First-principles data

We ran PET-MAD-S 1.6 (machine-learned potential) on ordered AgIn0.5Ga0.5F3 (#12) and found that its volume is 13.5 Å³ per atom.